Computed values

We ran HSE06 on r2SCAN geometries on an O atom (bonded to 2 In and 1 Ga; 3.90 Å from the defect) at an O vacancy (charge +2; the missing O was bonded to 2 In and 1 Zn; nearest metals In at 2.2 Å, Zn at 2.3 Å, In at 2.4 Å, Ga at 3.2 Å and In at 3.5 Å) in low-density non-crystalline InGaZnO4 (mass density 4.75 g/cm³) (remark: such values missed their lab check; a learned potential made the glass; includes a lasting rearrangement of the glass) and found that its ¹⁷O QCC (C_Q) is 5.43 MHz.
When an O atom (bonded to 1 In, 1 Ga and 1 Zn; 3.06 Å from the defect) at interstitial H (charge -1; as H on metal; nearest metals In at 1.7 Å, Ga at 2.5 Å, Ga at 2.6 Å, Zn at 3.2 Å and Ga at 3.3 Å) in amorphous multicomponent oxide with In, Ga and Zn cations in a mole ratio of 2:2:1 is calculated with LAK on r2SCAN geometries (remark: such values missed their lab check; a learned potential made the glass; usually not the lowest form at this charge; includes a lasting rearrangement of the glass; the sign means little, as η is near 1), the ¹⁷O QCC (C_Q) is -3.08 MHz.
We ran r2SCAN with semicore states on an O atom (bonded to 2 In and 1 Ga at 1.82 to 2.10 Å) in amorphous multicomponent oxide with In, Ga and Zn cations in a mole ratio of 1:3:2 (undefected host, quenched structure no. 1) (remark: such values missed their lab check; a learned potential made the glass) and found that its ¹⁷O QCC (C_Q) is 5.35 MHz.
When an O atom (of a hydroxyl; neighbours Zn at 1.93 Å (which has 4 O), Zn at 2.06 Å (3 O), In at 2.34 Å (6 O); H at 0.983 Å; 0.98 Å from the defect) at interstitial H (charge -1; as a hydroxyl; nearest metals Zn at 2.2 Å, Zn at 2.4 Å, Zn at 2.4 Å, In at 2.6 Å and Zn at 2.7 Å) in amorphous In-Zn mixed oxide with a molar In-to-Zn ratio of 1:3 is calculated with DFT-r2SCAN (remark: such values missed their lab check; a learned potential made the glass; it may ionize in a larger cell; metals trap two of the electrons, and in HSE06 such forms are almost never as stable as charge +1; includes a lasting rearrangement of the glass), the ¹⁷O QCC (C_Q) is -5.53 MHz and the asymmetry parameter of the nuclear quadrupole interaction is 0.27.